DFT results

1. amorphous indium gallium zinc oxide with an atomic ratio of In:Ga:Zn = 1:3:6, O atom (bonded to 1 Ga and 3 Zn at 1.83 to 2.25 Å), quenched, defect-free, sample ID 1: r2SCAN with semicore states (remark: such values missed their lab check; a learned potential made the glass) quadrupole coupling C_Q of ¹⁷O 2.65 MHz